Calculated properties

1. polar o-Hf0.5Zr0.5O2 with 12.5% of the cations replaced by Cr and 3.12% of the O sites left vacant as compensation, no applied stress, one quasirandom Hf14Zr14Cr4O62 supercell, lowest-energy route found for polarity inversion of 32 f.u., path unconstrained: HSE06 on r2SCAN+rVV10 geometries (remark: not checked against measurements; the path passes a structure below both polar states; may not be the barrier out of the starting state; the saddle is unconfirmed) polarization switching barrier 8.0 meV per formula unit
2. P42/nmc Hf0.5Zr0.5O2 containing 3.12 cation% Al, 3.12 cation% Gd and compensating vacancies on 1.56% of O sites, cell and ions relaxed to zero stress, single Hf15Zr15AlGdO63 SQS cell: r²SCAN (remark: not checked against measurements; 4f levels left out) calculated energy gap (counting any defect levels) 4.64 eV
3. quartz (SiO2) (space group P3_221), point defect Cd_Si, charge -1, spin 1/2, about C1 symmetry, nucleus: Cd with 4 O at 2.03 to 2.40 Å, part of the defect, 2.4 Å from the atom with the most spin: PBEsol on HSE06 geometries (remark: the isotropic part lacks core polarization) isotropic part of the hyperfine interaction with cadmium-111 76.9 MHz, anisotropic ¹¹¹Cd hyperfine coupling constant b (A∥ = a + 2b) 7.49 MHz
4. anatase TiO2 with 3 Ta for Ti and 1 Li for Ti in 16 formula units, lowest arrangement found, stress-free, space group Pmm2, the ideal anatase cell's axes a ≤ b: PBEsol on r2SCAN+rVV10 geometries (remark: not checked against measurements) mean Z*aa(Ti) 6.57 e, avg. Ti Born effective charge (BEC, bb component) 6.20 e, average Born effective charge of Ti along the c axis 5.50 e, mean Z*aa(Ta) 6.68 e, avg. Ta Born effective charge (BEC, bb component) 7.96 e, average Born effective charge of Ta along the c axis 6.61 e
5. an extra Bi atom in amorphous Ta50N32O18, relaxed from the largest voids, mean over sites: r²SCAN (remark: this method missed its lab check; a learned potential made the glass; single hops understate the barrier to diffusion) lowest barrier for a single hop 2.46 eV, E_sol at the saddle point of the easiest hop, referenced to bulk Bi 4.50 eV
6. oxidative addition step Ir(acac)(CO)2 (g) + H2S (g) → IrH(acac)(SH)(CO)2 (g), acac: acetylacetonate: PBE0-D3(BJ)//ωB97X-D3(BJ) (remark: the same calculation in ωB97M-V missed its lab check on transition metals' reaction enthalpies) ΔHr(T = 298 K) -21.5 kJ/mol
7. InGaZnO4 (space group P2/m), Zn_Ga–Mg_Zn complex, ordered cation arrangement, net magnetization 1 μB (q = 0), 0 μB (q = -1): HISS (remark: such values missed their lab check) emission FWHM at 0 K for electron capture in charge state 0 0.54 eV
8. wurtzite-type GaN with beryllium substituted on 25% and zirconium on 25% of the cation sites, cell and ions relaxed to zero stress, single Ga24Be12Zr12N48 SQS cell: r²SCAN (remark: not checked against measurements) lattice parameter a 3.239 Å, unit-cell parameter c 5.018 Å
9. Ni2Si (space group Pnma), Pd migration by the interstitial mechanism, axes b < a < c: r²SCAN Q_Bader(Pd), lowest-energy state -0.44 e, magnetic moment of Pd in the lowest-energy state 0 μ_B, ΔV_rel (ground state) 22.8 Å^3, shortest Pd-Si distance in the lowest-energy state 2.41 Å, shortest Pd-Ni distance in the lowest-energy state 2.64 Å
10. amorphous Ga2O3 (a-Ga2O3), O atom (bonded to 2 Ga; 3.88 Å from the defect) at interstitial H (charge -1; as H on metal; nearest metals Ga at 1.5 Å, Ga at 2.6 Å, Ga at 3.4 Å, Ga at 3.4 Å and Ga at 3.5 Å): r²SCAN (remark: not checked against measurements; a learned potential made the glass; usually not the lowest form at this charge; without the cell's charged background, about 0.2 eV higher per unit of positive charge; with the core hole its sign may differ) O 1s XPS binding energy shift (initial-state approximation) referenced to the mean of all O sites in the defect-free film -1.07 eV, defect-induced initial-state shift in the O 1s binding energy of the same atom 0.01 eV
11. gaseous GeMe2I2, name: diiododimethylgermane: G0W0@ωB97X-D3(BJ)//ωB97X-D3(BJ) (remark: not checked against measurements) binding energy of the occupied level numbered 10 from the HOMO, degenerate sets counted once 20.7 eV, binding energy of the occupied level numbered 11 from the HOMO, degenerate sets counted once 21.4 eV, binding energy of the occupied level numbered 12 from the HOMO, degenerate sets counted once 22.8 eV, binding energy of the occupied level numbered 13 from the HOMO, degenerate sets counted once 23.4 eV
12. clean (11-20) surface of InN, reaction GaCl3(g) → GaCl2* + Cl* (dissociative adsorption; GaCl2 goes to the In atom and Cl to the N atom) at two bonded surface atoms (bare In and bare N), surface supercell of 1.40 nm²: rev-vdW-DF2//r2SCAN+rVV10 (remark: not checked against measurements; other bonds change too) energy of the product relative to the separated reactants -1.69 eV
13. VN(001)/P4mm-PbTiO3(001)/VN(001) capacitor under short-circuit boundary conditions, 16 cation planes thick, ending in TiO2 below and PbO above, rock-salt VN strained to fit the film, abrupt single-domain model, polarized toward the top interface: r2SCAN+rVV10 (remark: not checked against measurements; the electrode is strained by up to 5.3%; sensitive to spin; carriers spilled into the film in r2SCAN+rVV10, so barriers and fields reflect a pinned band edge, not the interface) electric field in the film perpendicular to the interfaces (positive in the polarisation direction) -0.5 MV/cm
14. Si/Ti-terminated Ti5Si3(0001) surface with adsorbed Ti(CH3C(CH3)O): optB88-vdW//rev-vdW-DF2 (remark: the same calculation in rev-vdW-DF2 missed its lab check) formation energy (reference phases: Ti(s), CH4(g), H2O(g), H2(g)) 0.06 eV
15. H interstitial close to the Ge(001)/HfO2 interface, 3.9 Å into Ge from interface 1, upper Ge(001)/HfO2 interface, 1 Ge bonds at q = +1, 1 Ge bonds at q = -1: HSE06 (remark: one site in one model; this method missed its lab check) isotropic Ge-73 hyperfine coupling constant of the atom with the largest spin density, charge state 0 -80.6 MHz
16. amorphous In-Ga mixed oxide with a molar In-to-Ga ratio of 3:1, Ga atom (bonded to 5 O; to 6 O without the defect; 3.49 Å from the defect) at interstitial H (charge -1; as a hydroxyl; nearest metals In at 2.4 Å, In at 2.6 Å, In at 2.8 Å, In at 2.8 Å and In at 3.5 Å): r²SCAN (remark: not checked against measurements; a learned potential made the glass; it may ionize in a larger cell; metals trap two of the electrons, and in HSE06 such forms are almost never as stable as charge +1; includes a lasting rearrangement of the glass; without the cell's charged background, about 0.2 eV higher per unit of positive charge; with the core hole its sign may differ) Ga 1s XPS binding energy shift (initial-state approximation) referenced to the mean of all Ga sites in the defect-free film -0.11 eV, defect-induced initial-state shift in the Ga 1s binding energy of the same atom -0.13 eV